Calculated properties

crystal	space group	system	theory	result
ordered Sn$_{0.25}$Ge$_{0.125}$Si$_{0.625}$	R3m	boron dopant on a silicon site (B$_{Si}$) (site 5 of 5), site fraction 1/20	PBE	lattice constant a 4.033 Å; lattice constant c 40.34 Å; mean distance from the doped site to its 4 nearest neighbours 2.231 Å; change in volume per atom -2.973 %
β-yttrium pyrosilicate	C2/m	bismuth dopant on a silicon site (Bi$_{Si}$), site fraction 1/6	PBEsol	lattice constant a 6.893 Å; lattice constant b 9.118 Å; lattice constant c 4.836 Å; mean distance from the doped site to its 4 nearest neighbours 2.075 Å; change in volume per atom 3.837 %
GeSi5	P2/m	-	PBEsol	lattice constant a 5.461 Å; lattice constant b 3.870 Å; lattice constant c 11.62 Å; β of the conventional cell 90.02 °
half-Heusler ScNiSb	F-43m	cobalt dopant on a nickel site (Co$_{Ni}$), site fraction 1/8	PBE	lattice constant a 6.119 Å; mean distance from the doped site to its 8 nearest neighbours 2.626 Å; change in volume per atom -0.018 %
Sc2O3	P-3m1	F substituting for O (4-fold site), 1 in 18	PBEsol	lattice constant a 3.377 Å; lattice constant c 5.541 Å; mean distance from the doped site to its 4 nearest neighbours 2.212 Å; change in volume per atom 0.731 %
thorium cobalt silicide ThCo$_2$Si$_2$	I4/mmm	aluminum dopant on a silicon site (Al$_{Si}$), site fraction 1/10	PBEsol	lattice constant a 3.996 Å; lattice constant c 9.618 Å; mean distance from the doped site to its 5 nearest neighbours 2.408 Å; change in volume per atom 0.741 %
tin lead silicide Sn$_2$PbSi	P2$_1$/m	-	r2SCAN	lattice constant a 7.863 Å; lattice constant b 4.468 Å; lattice constant c 7.874 Å; density 6.033 g/cm³; mean distance to the nearest neighbour 2.638 Å; β of the conventional cell 109.8 °
ordered Ga$_{0.2}$Al$_{0.8}$Sb	R3m	-	PBEsol	lattice constant a 4.357 Å; lattice constant c 53.27 Å
Sn$_2$GeSe$_6$	P-3m1	niobium dopant on a tin site (Nb$_{Sn}$), site fraction 1/8	r2SCAN+D3(BJ)	lattice constant a 3.748 Å; lattice constant c 18.48 Å; mean distance from the doped site to its 6 nearest neighbours 2.615 Å; change in volume per atom -0.527 %
YNbO$_4$ (yttrium niobate)	P2/c	nitrogen dopant on an oxygen site (N$_{O}$) (4-fold site), site fraction 1/16	PBE	lattice constant a 5.100 Å; lattice constant b 5.500 Å; lattice constant c 5.400 Å; mean distance from the doped site to its nearest neighbour 1.984 Å; change in volume per atom 0.708 %
cadmium antimonide CdSb$_2$	Pna2$_1$	-	r2SCAN	lattice constant a 11.20 Å; lattice constant b 6.230 Å; lattice constant c 6.192 Å; density 5.472 g/cm³; mean distance to the nearest neighbour 2.810 Å; shortest distance between two atoms 2.804 Å
SbTe	P-3m1	arsenic dopant on an antimony site (As$_{Sb}$) (site 1 of 3), doped with 4.17% arsenic	PBE+D3(BJ)	lattice constant a 4.288 Å; lattice constant c 23.28 Å; mean distance from the doped site to its 6 nearest neighbours 2.973 Å; change in volume per atom -0.566 %